First-principles data

| Formula | Space group | Functional | Volume [Å³/atom] |
|---|---|---|---|
| Nb2Al3Pt3 | Pmmn | r2SCAN+D3(BJ) | 15.4 |